Simulation summary

| crystal | space group | case | functional | remark | smallest-magnitude principal value of the ¹⁷O hyperfine tensor [MHz] | principal component of A(¹⁷O) with the second-largest magnitude [MHz] | ¹⁷O A-tensor eigenvalue of largest magnitude [MHz] | core contribution to the ¹⁷O Fermi contact term [MHz] |
|---|---|---|---|---|---|---|---|---|
| quartz (SiO₂) | P3₂21 | nitrogen interstitial (Nᵢ), charge -2, spin 1/2, about C1 symmetry, nucleus: O with 2 Si at 1.59 to 1.62 Å, 3.1 Å from the atom with the most spin | HSE | this charge is never the stable one | -2.31 | -2.37 | -4.58 | 0.33 |